{"formula": "GaAs", "case": "Ir incorporated on the Ga sublattice, charge 0, spin 1, about Cs symmetry, nucleus: As with 1 Ir at 2.41 Å and 3 Ga at 2.46 to 2.47 Å, 2.41 Å from the atom with the most spin", "xc": "PBEsol on HSE06 geometries", "remark": "the ground state is unsure; the isotropic part lacks core polarization; in a test radical the isotropic part was over 25% off the all-electron value", "isotropic part of the ⁷⁵As hyperfine interaction [MHz]": 93.7, "b(⁷⁵As) (anisotropic hf term, A∥ = a + 2b) [MHz]": 16.4}